Calculated properties

| Crystal | Space group | System | Method | Remark | Result |
|---|---|---|---|---|---|
| a-Al₂O₃ (7.2 OH/nm²) | - | C atom (bonded to H, 2 C and Co; one of 5 alike) of intact adsorbed CoCp(CO)2, at a coverage of 0.90/nm² | r²SCAN+rVV10 | one small patch, and a learned potential made the glass; the surface is metastable, as it has a lower form | bond distance R(C–H) 1.08 Å; smallest bond length d(C–C) 1.40 Å; longest C-C bond distance 1.44 Å; bond distance R(C–Co) 2.09 Å; height relative to the topmost heavy atom of the surface before adsorption 1.7 Å |
| AB-type thermal ALD process for Ir on Ir(111) (A = [Ir(chd)(EtCp)], B = H₂O) | - | doses: 10 Pa for 2 s then 100 Pa for 10 s, with 5 s purges, chd: 1,3-cyclohexadiene | a mean-field microkinetic model on r²SCAN+rVV10//rev-vdW-DF2 (worse than guessing on published processes) | this model missed its lab check; the model has no sink for the precursor's carbon, so any that stays limits growth; self-limited growth | net Ir gain per ALD cycle at a substrate temperature of 400 °C 1.6 atoms/nm² |
| amorphous SiBCN (hydrogen content 8 at.%, cell composition Si₂₈B₂₄N₅₄C₈H₁₀) | - | reaction Si-N + NH3 → Si-NH2 + H-N of one molecule with one Si-N bond, at one 1.67 Å bond picked as typical, with the attacked Si bonded to 3 N and 1 C, and the leaving N to 3 Si at angles of 124° and 140° to the bond, with the molecule beside it, before it reacts | r²SCAN+rVV10 | the glass is a bond-switching model | separation between the Si under attack and the departing N 1.68 Å; distance from the molecule-derived N to the attacked Si site 1.80 Å; distance between the attacking molecule's nitrogen and the transferring hydrogen 1.05 Å; N···H distance (leaving atom to transferred atom) 2.97 Å |
| conversion of adsorbed Rh(C₂H₅)(CO)₂ and adsorbed hydrogen into adsorbed Rh(CO)₂ and adsorbed C₂H₆ on Rh(111) | - | - | harmonic transition-state theory on rev-vdW-DF2 | this method missed its lab check on barriers | 200 °C forward rate constant per site at unit coverages, log10(k/s⁻¹) 2.2; 300 °C forward rate constant per site at unit coverages, log10(k/s⁻¹) 4.5; 400 °C forward rate constant per site at unit coverages, log10(k/s⁻¹) 6.1; log10 of the reverse rate constant in s⁻¹ at 300 °C, per site at unit coverages 4.7 |
| WRh3 | P63/mmc | - | r²SCAN with spin–orbit coupling | not checked against measurements | total Fermi surface area, summed over both spins 29.3 Å⁻²; mean Fermi velocity vF 4.12 ×10⁵ m/s; Fermi-level DOS per atom 0.769 states/(eV atom) |
| rutile (TiO₂) | - | Si_O, growth conditions chosen to minimise the dopant's formation energy, chemical potentials of -1.65 eV (Si) and -3.71 eV (O) referenced to the elements | r²SCAN with HSE06 band edges | an unsure finite-size correction; not checked against measurements | formation energy at the VBM for charge state +6 -15.80 eV; formation energy (EF = Eg/2) -5.66 eV |
| gaseous SiMe2Cl2⁺ | - | doublet, cation of: dichlorodimethylsilane | ωB97X-D3(BJ) | - | θ(Cl–Si–Cl) 115 degrees |
| gas-phase reaction IrCl(CO)2 → IrCl(CO) + CO | - | - | a collision-limit estimate on r²SCAN-D4//PBE0-D3(BJ) | not checked against measurements; spin-orbit coupling is treated only roughly | log10 of an upper bound on the high-pressure rate constant in s⁻¹ at 200 °C -14.0; log10 of an upper bound on the high-pressure rate constant in s⁻¹ at 300 °C -8.5; log10 of an upper bound on the high-pressure rate constant in s⁻¹ at 400 °C -4.6 |
| O vacancy near the interface of monoclinic HfO₂ with its (001) face on amorphous SiO₂ | - | in monoclinic HfO₂, 1.5 Å from interface 1, at a 3-Hf coordinated site | TASK | one site in one model; the same calculation in HSE06 missed its lab check | thermodynamic transition level ε(+2/+1) referenced to the valence band maximum of monoclinic HfO₂ 3.09 eV; thermodynamic transition level ε(+1/0) referenced to the valence band maximum of monoclinic HfO₂ 3.77 eV; thermodynamic transition level ε(0/-1) referenced to the valence band maximum of monoclinic HfO₂ 5.03 eV |
| gas-phase reaction Co(OAc)2 → Co(OAc) + OAc | - | - | ωB97M-V//PBE0-D3(BJ) | not checked against measurements | bond dissociation energy at 298 K (as an enthalpy) 478.3 kJ mol⁻¹; Gibbs energy change on reaction at 298 K and 1 bar 425 kJ mol⁻¹; Gibbs energy change on reaction at 500 K and 1 bar 386 kJ mol⁻¹; Gibbs energy change on reaction at 700 K and 1 bar 348 kJ mol⁻¹ |
| β-Si3N4 | P63/m | B on Si's site next to B on Si's site, in its lowest form at each charge | HSE06 | not checked against measurements | defect relaxation volume in charge state -1 at EF = E_VBM -13.4 Å3; Ω_rel for q = -1 with EF at the conduction-band minimum -15.6 Å3 |
| amorphous In-Ga-Zn oxide (In:Ga:Zn = 4:2:3) | - | O atom (bonded to 2 In and 1 Ga; 3.29 Å from the defect) at an O vacancy (charge 0; the missing O was bonded to 3 In; nearest metals In at 1.5 Å, In at 2.1 Å, In at 2.5 Å, Zn at 2.8 Å and Zn at 3.3 Å) | LAK on r²SCAN geometries | such values missed their lab check; a learned potential made the glass | ¹⁷O quadrupolar coupling constant C_Q 3.91 MHz |
| gaseous Te(OH)(OiPr) | - | name: hydroxo(isopropoxo)tellurium | binary-encounter-Bethe (BEB) theory on Hartree-Fock orbitals with an ωB97M-V threshold | not checked against measurements | Maxwellian electron-impact ionization rate coefficient at Te = 2 eV 6e-16 m³/s; Maxwellian electron-impact ionization rate coefficient at Te = 3 eV 3.8e-15 m³/s; Maxwellian electron-impact ionization rate coefficient at Te = 5 eV 2.2e-14 m³/s; Maxwellian electron-impact ionization rate coefficient at Te = 10 eV 1.1e-13 m³/s |
| slab model of the orthorhombic Pca21 ZrO₂ (011) surface (free-standing, 8 cation layers) | - | top and bottom surfaces each with 3 adsorbed H₂O per 38 Å² cell, polar direction c | r²SCAN+rVV10 | not checked against measurements | relaxation of the metal-layer spacing d_1,2 compared with the bulk crystal (first layer on the positive side of the polarization) -7.8 %; relaxation of the metal-layer spacing d_2,3 compared with the bulk crystal (first layer on the positive side of the polarization) 3.1 %; relaxation of the metal-layer spacing d_3,4 compared with the bulk crystal (first layer on the positive side of the polarization) 0.7 %; relaxation of the metal-layer spacing d_4,5 compared with the bulk crystal (first layer on the positive side of the polarization) 0.9 %; relaxation of the metal-layer spacing d_5,6 compared with the bulk crystal (first layer on the positive side of the polarization) 0.6 %; relaxation of the metal-layer spacing d_6,7 compared with the bulk crystal (first layer on the positive side of the polarization) -1.1 % |
| Ge–H bond scission by HF₂⁻(aq) in the Ge(GeH₃)₃-H cluster model of germanium | - | 3 extra explicit H2O, [etchant] = 1 M, direct route, no adduct | LC-ωPBE-D3(BJ)/SMD//B3LYP-D4 | this method missed its lab check | Gibbs free energy of association of the separated reactants into the reactant complex at 25 °C 27.8 kJ mol⁻¹; ΔG(separated reactants → TS) at 25 °C for Ge–H rupture accompanied by Ge–F formation and H transfer 143.2 kJ mol⁻¹; relative free energy of the product complex (PC) at 25 °C, with the sum of the isolated reactants set to zero 36.0 kJ mol⁻¹ |
| polar orthorhombic (space group No. 29) HfO₂ with Al on 6.25% of cation sites, compensating V_O on 1.56% and uncompensated V_O on 1.56% of O sites | - | zero external stress, random alloy modelled by one Hf₃₀Al₂O₆₂ SQS | r²SCAN+rVV10 | not checked against measurements | lattice constant a 5.212 Å; b-axis lattice parameter 4.992 Å; c-axis lattice parameter 5.020 Å |
| HfSi₂ | Cmcm, no. 63 | off-center N on the Si site, 4c silicon site, first neighbor another silicon atom 2.58 Å away | r2SCAN | - | relaxation volume in a 216-site supercell 0.5 Å3; nearest defect atom–Si distance 1.84 Å; off-center displacement of the N defect atom 0.84 Å; QTAIM charge of the N defect atom -2.00 e |
| near-interface O vacancy in Si₄O₅N₂/Si(001) | - | 4.7 Å into the amorphous Si4O5N2 from interface 1, total charge 0, reaction: among the atoms of Si-Si + a free H atom, a step that forms Si-H | r²SCAN+rVV10 | one path at one site in one model; the start was held apart, and is no minimum; not checked against measurements | reaction energy -2.95 eV |
| c-Si | - | Ga_Si-Al_Si complex, charge -1, spin 1/2, about C3v symmetry, nucleus: Al with 3 Si at 2.41 Å and 1 Ga at 2.60 Å, part of the defect, 2.6 Å from the atom with the most spin | r²SCAN on HSE06 geometries | the isotropic part lacks core polarization | ²⁷Al Fermi contact coupling A_iso 67.1 MHz; b(²⁷Al) = (A∥ − A_iso)/2 29.4 MHz |
| 4H-SiC | P6₃mc, no. 186 | Alᵢ, polytype 4H, defect charge +3, defect conc. 1E20/cm3, excl. free-carrier scattering, directional avg. | PBEsol (partly with r²SCAN force constants) + T-matrix and Boltzmann transport | the same calculation in r2SCAN missed its lab check on dopants that give free carriers; the defect's scattering is probably a little low | kL (T = 300 K, boundary scattering length 20 nm) 22.4 W m⁻¹ K⁻¹; kL (T = 300 K, boundary scattering length 100 nm) 49.6 W m⁻¹ K⁻¹; kL (T = 300 K, boundary scattering length 1000 nm) 116 W m⁻¹ K⁻¹ |
| zinc-blende Si₀.₅Ge₀.₅ | F-43m, no. 216 | Cu_Si, an ordered alloy, charge -2, spin 1/2, about Cs symmetry, nucleus: Si with 4 Ge at 2.39 to 2.41 Å, 5.96 Å from the atom with the most spin | PBEsol on HSE06 geometries | the isotropic part lacks core polarization | ²⁹Si isotropic hf coupling (Axx + Ayy + Azz)/3 -7.61 MHz; A_dip(²⁹Si) (A∥ = A_iso + 2A_dip) -1.77 MHz |
| amorphous-phase InGaZnO₄ | - | O atom (bonded to 1 In, 2 Ga and 1 Zn; 3.18 Å from the defect) at interstitial H (charge +1; as a hydroxyl; nearest metals In at 2.3 Å, Ga at 2.4 Å, In at 2.5 Å, Ga at 2.6 Å and Ga at 2.9 Å) | HSE06 on r²SCAN geometries | such values missed their lab check; a learned potential made the glass | ¹⁷O quadrupolar coupling constant C_Q 3.90 MHz |
| rutile SnO2 | P42/mnm | F on O's site next to a vacancy of Sn, in its lowest form at each charge | HSE06 | not checked against measurements | defect relaxation volume in charge state -3 at EF = E_VBM 9.3 Å3; Ω_rel for q = -3 with EF at the conduction-band minimum -17.2 Å3; dE_f/dε_∥ ((001) biaxial strain, tension positive, charge state -3, EF = E_VBM) -197 meV/%; rate of change of formation energy with axial tensile strain, stress applied along [100] only, charge -3, electron chemical potential at the valence band maximum -41 meV/% |
| an isolated pair of neutral Mg and V atoms | - | lowest electronic state found, classical scattering by the repulsive part of the potential, by centre-of-mass energy | scalar-relativistic LDA | not checked against measurements | momentum-transfer cross section at 100 eV 2.99 Å²; momentum-transfer cross section at 300 eV 1.62 Å²; momentum-transfer cross section at 1000 eV 0.725 Å²; momentum-transfer cross section at 3000 eV 0.326 Å² |